PBEsol predicts that BaAl2Se4 [Ama2, No. 40] has a lowest q = 0 optical phonon frequency ν_opt (minus sign if imaginary) of -37.98 cm-1, an average electronic part of the relative permittivity of 5.522 and a zero-frequency electronic refractive index (directional average) of 2.350.